First-principles data

formula, space group, functional, remark, E_form [eV atom⁻¹]
Hf₃Si₃N₈, "P6̄, hexagonal", PET-MAD-S 1.6+D3(BJ) (machine-learned potential), -, -1.4
AgBiNF, P3m1, PBE+D3(BJ), -, 0.1
ReMoO₆, "P6/mmm, hexagonal", WC, doubtful: it includes the strain energy of another functional's geometry, -1.8
SrCdPF, "P4/nmm, tetragonal", DFT-r2SCAN, -, -2.0